crystal & case & theory & remark & result \\
\hline
thermal ALD of Rh on Rh(100) using Rh(acac)(cod) and SiH4 & doses: 10 Pa for 2 s then 100 Pa for 10 s, with 5 s purges, acac: acetylacetonate, cod: 1,5-cyclooctadiene & a mean-field microkinetic model on optB88-vdW//rev-vdW-DF2 (worse than guessing on published processes) & this model missed its lab check; the model has no sink for the precursor's carbon, so any that stays limits growth; saturation is unsure, as dense layers rebuild the surface; no growth of Rh, with solid Si favoured; that may be false, as this functional puts deposition too far uphill & net growth per cycle of rhodium at a deposition temperature of 100 °C 0.00 atoms/nm²; net growth per cycle of rhodium at a deposition temperature of 200 °C 0.00 atoms/nm²; net growth per cycle of rhodium at a deposition temperature of 300 °C 0.00 atoms/nm²; net growth per cycle of rhodium at a deposition temperature of 400 °C 0.00 atoms/nm² \\
RhSi thermal ALD recipe (dose 1: Rh(acac)3, dose 2: SiH3Cl, substrate: Si-terminated MnP-type RhSi(011), cell axes b < a < c) & doses: 10 Pa for 2 s then 100 Pa for 10 s, with 5 s purges, acac: acetylacetonate & a mean-field microkinetic model on optB88-vdW//rev-vdW-DF2 (worse than guessing on published processes) & this model missed its lab check; growth from the precursor alone may be false; the model has no sink for the precursor's carbon, so any that stays limits growth; some by-products' volatility is assumed; no growth of RhSi, with solid C favoured; that may be false, as this functional puts deposition too far uphill & net growth per cycle of rhodium at a deposition temperature of 200 °C 0.00 atoms/nm²; net growth per cycle of silicon at a deposition temperature of 200 °C 0.00 atoms/nm² \\